Computed values

[LDA] Heusler Mn2VAl (space group Fm-3m): formation energy = -0.3 eV/atom
[HISS] TmIn3 (space group Pm-3m): density of states within about 0.2 eV of the Fermi level = 0.278 states/eV per atom, spin polarisation near the Fermi level = 1.25 %, largest spin moment on one atom = 1.035 μB